Calculated properties

With DFT (LDA), we obtain for a sheet of PdSnSe3 in P21/m (1 layer) (remark: doubtful: the k-mesh, or the interpolation on it, may be too coarse) a density of states within about 0.2 eV of the Fermi energy of 0.358 states/eV per atom.

With r2SCAN+D3(BJ)-ATM, we obtain for a neutral Pd vacancy defect (site 2 of 5) in VPd14Ga intermetallic in P4/mmm (32-atom host supercell) (remark: doubtful) a total magnetic moment per cell of 1.618 μB.

With DFT-r2SCAN, we obtain for Zr3TiAu4In8 intermetallic in I4/mmm an average volume per atom of 20.3 Å³/atom.

With Stillinger-Weber (force field), we obtain for cadmium mercury zinc telluride (CdHg2Zn2Te5) in R3m a lowest optical phonon frequency at Γ (imaginary shown as negative) of 23.08 cm⁻¹.

With DFT-PBEsol, we obtain for F substituting for O (site 4 of 4) in K6CuSi2O8 in P-1 (1 out of 16) a total magnetic moment per cell of 1 μB and a largest on-site spin moment of 0.540 μB.

With r2SCAN+rVV10, we obtain for a neutral Ge interstitial in Ge2Sb4STe7 in Pm (28-atom cell) a maximum atomic displacement in the host lattice of 0.458 Å.

With DFT-PBEsol, we obtain for a neutral Fe vacancy defect in TiFeNiAl intermetallic in F-43m (32-atom host supercell) a density of states within about 0.4 eV of the Fermi energy of 0.663 states/eV per atom, a spin polarization ratio near the Fermi energy of 11.06 %, a total magnetic moment per cell of 3.509 μB and a largest on-site spin moment of 0.509 μB.

With PBEsol+D3(BJ), we obtain for a thin film exposing the (110) face of ordered SrMg0.5Zn0.5 (thickness ~8 Å, Tl replacing the outermost Mg atoms) (remark: doubtful) a density of states within about 0.2 eV of the Fermi energy of 1.055 states/eV per atom.

Calculations on Fe substituting for Rh in LiRhGa2 intermetallic in Fm-3m (1 out of 8) with DFT-r2SCAN (remark: doubtful) yield a total magnetic moment per cell of 1.912 μB.

Calculations on Fe2Pt6Ni intermetallic in Fmmm with DFT-PBEsol yield a ΔHf of -0.18 eV per atom.

Calculations on a (001) film of Co3PtNi2 (about 10 Å thick, with Ru for the outermost Co) with HISS (remark: doubtful: the run may have ended in a false, metastable or unconverged electronic or spin state) yield a WF of 4.78 eV.

Calculations on monoclinic lead selenate (001) (3.5 Å slab) with r2SCAN+rVV10 yield an ionisation energy of 7.56 eV.